Computed values

Q: What does r²SCAN give for Mg2Na2P3O9N [P213] (absolute temperature 300 K)?
A: The frequency ω at which the normalized cumulative κ_L of 100 nm grains reaches 50% is 56 cm^-1 and the frequency ω at which the normalized cumulative κ_L of 100 nm grains reaches 90% is 159 cm^-1.